DFT results

[revTPSS] LiNaRu2S6 (C2) (remark: doubtful: it includes the strain energy of another functional's geometry): ΔE_f = -0.5 eV atom⁻¹
[PBEsol] CePdSi (P6_3/mmc): ΔE_f = -0.9 eV atom⁻¹
[LDA] Se2Te (P2_1) (remark: doubtful: it includes the strain energy of another functional's geometry): ΔE_f = 0.1 eV atom⁻¹
[optB88-vdW] Rb3CsAg2Bi2 (Pm): ΔE_f = -0.4 eV atom⁻¹
[RPA@r2SCAN] HfTa2C (Cmmm): ΔE_f = -0.5 eV atom⁻¹
[HSE06] AgCuO3P (Pc): ΔE_f = -1.3 eV atom⁻¹
[MS-B86bl] AgSe2Y (P-42_1m) (remark: doubtful: it includes the strain energy of another functional's geometry): ΔE_f = -1.2 eV atom⁻¹
[PBEsol] Mo2CrN (P63/mmc): ΔE_f = 0.1 eV atom⁻¹
[PBEsol] CsFrH2Pt (P4/nmm): ΔE_f = -0.3 eV atom⁻¹
[LDA] Hf3S5Se3Sn (P3m1) (remark: doubtful: it includes the strain energy of another functional's geometry): ΔE_f = -1.3 eV atom⁻¹
[SevenNet-l3i5 (machine-learned potential)] Al5Hf3 (Pmmm): ΔE_f = -0.4 eV atom⁻¹
[rev-vdW-DF2] Mn5Ti4W (P4/mmm) (remark: doubtful: it includes the strain energy of another functional's geometry): ΔE_f = -0.3 eV atom⁻¹
[LDA] MgCu2Cl6 (C2/m) (remark: doubtful: it includes the strain energy of another functional's geometry): ΔE_f = -1.2 eV atom⁻¹
[LDA] Pt2S8SnV (P3m1) (remark: doubtful: it includes the strain energy of another functional's geometry): ΔE_f = -0.7 eV atom⁻¹
[LDA] Ga2PdPtV2 (P-6m2) (remark: not the ground state; doubtful: it includes the strain energy of another functional's geometry): ΔE_f = -0.4 eV atom⁻¹
[HSE06] GaInLi2Se2Te2 (Aem2): ΔE_f = -0.8 eV atom⁻¹